{"formula": "AgNaF2(010) surface", "sg": "R-3m", "case": "9.8 Å film", "xc": "DFT (PBEsol)", "γ_surf [J m⁻²]": 0.27}
{"formula": "NiCs2Br5(100) surface", "sg": "I4mm", "case": "18.8 Å film", "xc": "HISS", "remark": "doubtful: it includes the strain energy of another functional's geometry", "γ_surf [J m⁻²]": 0.10}
{"formula": "Fe4RuV5(110) surface", "sg": "P4/mmm", "case": "8.1 Å film", "xc": "MACE-MPA-0 (machine-learned potential)", "γ_surf [J m⁻²]": 2.23}
{"formula": "WSi2C3(010) surface", "sg": "Imm2", "case": "9.6 Å film", "xc": "HSE06 hybrid DFT", "remark": "doubtful: it includes the strain energy of another functional's geometry", "γ_surf [J m⁻²]": 1.33}
{"formula": "Ga2RuCa(100) surface", "sg": "Pnma", "case": "11.0 Å film", "xc": "DFT (PBEsol)", "γ_surf [J m⁻²]": 1.41}
{"formula": "Y8InSe4", "sg": "I4/m", "case": "(101) surface, 11.3 Å film", "xc": "HISS", "remark": "doubtful: it includes the strain energy of another functional's geometry", "γ_surf [J m⁻²]": 1.06}
{"formula": "Ir3Al4", "sg": "R-3m", "case": "(0001) surface, 13.5 Å film", "xc": "r2SCAN meta-GGA", "γ_surf [J m⁻²]": 1.72}
{"formula": "Ru2BaGe2(100) surface", "sg": "Fddd", "case": "11.0 Å film", "xc": "DFT (PBEsol)", "γ_surf [J m⁻²]": 1.43}
{"formula": "ZnNi2Y(001) surface", "sg": "Pmma", "case": "19.6 Å film", "xc": "SG4", "remark": "doubtful: it includes the strain energy of another functional's geometry", "γ_surf [J m⁻²]": 1.06}
{"formula": "CoPTe(001) surface", "sg": "P213", "case": "5.8 Å film", "xc": "DFT (PBEsol)", "γ_surf [J m⁻²]": 0.98}
{"formula": "VIrGa", "sg": "P-62m", "case": "(10-10) surface, 12.4 Å film", "xc": "r2SCAN+rVV10", "remark": "doubtful: the cells may be in different spin or electronic states, so their differences needn't come from the stated change", "γ_surf [J m⁻²]": 2.84}
{"formula": "InPd2Ti2(100) surface", "sg": "P4/mbm", "case": "7.4 Å film", "xc": "DFT (PBEsol)", "γ_surf [J m⁻²]": 1.94}
{"formula": "Ga3InAsSb3(11-20) surface", "sg": "R3m", "case": "10.8 Å film", "xc": "r2SCAN meta-GGA", "γ_surf [J m⁻²]": 0.45}
{"formula": "NaBC", "sg": "P63/mmc", "case": "(11-20) surface, 4.2 Å film", "xc": "r2SCAN meta-GGA", "γ_surf [J m⁻²]": 1.78}
{"formula": "Pd4Ti(110) surface", "sg": "I4/m", "case": "4.4 Å film", "xc": "r2SCAN-L", "remark": "doubtful: it includes the strain energy of another functional's geometry", "γ_surf [J m⁻²]": 1.74}
{"formula": "Cu8Ge(100) surface", "sg": "I4/mmm", "case": "7.6 Å film", "xc": "HSE06 hybrid DFT", "remark": "doubtful: it includes the strain energy of another functional's geometry", "γ_surf [J m⁻²]": 1.40}
{"formula": "CuAg9(110) surface", "sg": "P4/mmm", "case": "8.1 Å film", "xc": "r2SCAN meta-GGA", "γ_surf [J m⁻²]": 1.05}
{"formula": "MgTe2(010) surface", "sg": "Pnnm", "case": "14.1 Å film", "xc": "DFT (PBEsol)", "γ_surf [J m⁻²]": 0.36}
{"formula": "Zr2MnRh", "sg": "P4/mmm", "case": "(110) surface, 11.3 Å film", "xc": "r2SCAN meta-GGA", "remark": "doubtful", "γ_surf [J m⁻²]": 1.63}
{"formula": "Ga2SSe2(010) surface", "sg": "Cm", "case": "7.5 Å film", "xc": "r2SCAN meta-GGA", "γ_surf [J m⁻²]": 0.37}
{"formula": "Ti2CeO6(11-20) surface", "sg": "P-31m", "case": "10.1 Å film", "xc": "LDA+U", "remark": "doubtful: it includes the strain energy of another functional's geometry", "γ_surf [J m⁻²]": 1.44}
{"formula": "ordered Zr0.75Ti0.25N(100) surface", "sg": "I4/mmm", "case": "6.7 Å film", "xc": "MACE-MPA-0 (machine-learned potential)", "γ_surf [J m⁻²]": 1.40}
{"formula": "Sn5Sr(010) surface", "sg": "Immm", "case": "10.4 Å film", "xc": "r2SCAN meta-GGA", "γ_surf [J m⁻²]": 0.60}
{"formula": "SnNiLaSi(001) surface", "sg": "Cmcm", "case": "4.3 Å film", "xc": "MACE-MPA-0 (machine-learned potential)", "γ_surf [J m⁻²]": 0.94}
{"formula": "In3ZnBa(100) surface", "sg": "I4mm", "case": "4.7 Å film", "xc": "HSE06 hybrid DFT", "remark": "doubtful: it includes the strain energy of another functional's geometry", "γ_surf [J m⁻²]": 0.65}
{"formula": "TiPo", "sg": "P63/mmc", "case": "(11-20) surface, 9.3 Å film", "xc": "rev-vdW-DF2", "remark": "doubtful: it includes the strain energy of another functional's geometry", "γ_surf [J m⁻²]": 0.82}
{"formula": "Pt2LaB2C(100) surface", "sg": "I4/mmm", "case": "7.7 Å film", "xc": "r2SCAN+SOC", "remark": "doubtful: it includes the strain energy of another functional's geometry", "γ_surf [J m⁻²]": 1.84}
{"formula": "SnAu(110) surface", "sg": "P4/mmm", "case": "9.7 Å film", "xc": "PET-OMat-S (machine-learned potential)", "γ_surf [J m⁻²]": 0.39}
{"formula": "fluorite CaF2(311) surface", "case": "9.8 Å film", "measured": "CaF2 (Fm-3m): surface energy = 0.45 J/m² (experimental)", "xc": "HSEsol", "remark": "doubtful: it includes the strain energy of another functional's geometry", "γ_surf [J m⁻²]": 0.97}
{"formula": "SnAuSbTe3(010) surface", "sg": "P21/m", "case": "6.4 Å film", "xc": "HISS", "remark": "doubtful: it includes the strain energy of another functional's geometry", "γ_surf [J m⁻²]": 0.15}
{"formula": "Sn2Sc6N(111) surface", "sg": "Fm-3m", "case": "5.1 Å film", "xc": "DFT (PBEsol)", "γ_surf [J m⁻²]": 1.27}
{"formula": "WCo2Ni", "sg": "I4/mmm", "case": "(100) surface, 9.0 Å film", "xc": "HSE06 hybrid DFT", "remark": "doubtful: it includes the strain energy of another functional's geometry", "γ_surf [J m⁻²]": 3.48}